Calculated properties

formula, system, theory, remark, result
amorphous In-Ga-Zn oxide (In:Ga:Zn = 1:4:1), defect-free, HSE06 ΔSCF on r²SCAN geometries, such values missed their lab check; a learned potential made the glass, "ΔΔE_B(O 1s − In 3d), atom-averaged, relative to crystalline In₂O₃, highest of 8 quenched samples 0.28 eV; between-sample variability (1 s.d.) of the shift in the mean O 1s binding energy referenced to In 3d, for 8 quenched samples 0.06 eV; Δ(mean ΔBE O 1s − Zn 2p) vs crystalline ZnO, mean of 8 quenched samples -0.14 eV; shift of the mean BE(O 1s) − BE(Zn 2p) versus crystalline ZnO, minimum over 8 quenched samples -0.31 eV; ΔΔE_B(O 1s − Zn 2p), atom-averaged, relative to crystalline ZnO, highest of 8 quenched samples 0.01 eV; between-sample variability (1 s.d.) of the shift in the mean O 1s binding energy referenced to Zn 2p, for 8 quenched samples 0.1 eV"
a-InGaZnO (In:Ga:Zn = 2:3:1), "defect-free, melt-quenched sample 3", HSE06 ΔSCF on r²SCAN geometries, such values missed their lab check; a learned potential made the glass, "Δ(ΔBE) vs. crystalline In₂O₃ (mean O 1s BE minus mean In 3d BE) 0.19 eV; Δ[E_B(O 1s) − E_B(Ga 2p)] (mean binding energies, relative to crystalline β-Ga₂O₃) -0.23 eV; Δ(ΔBE) vs. crystalline ZnO (mean O 1s BE minus mean Zn 2p BE) -0.31 eV"
a-InGaZnO (In:Ga:Zn = 1:2:1), "defect-free, melt-quenched sample 8", r²SCAN ΔSCF, such values missed their lab check; a learned potential made the glass, "Δ(ΔBE) vs. crystalline In₂O₃ (mean O 1s BE minus mean In 3d BE) 0.24 eV; Δ[E_B(O 1s) − E_B(Ga 2p)] (mean binding energies, relative to crystalline β-Ga₂O₃) -0.26 eV; Δ(ΔBE) vs. crystalline ZnO (mean O 1s BE minus mean Zn 2p BE) -0.29 eV"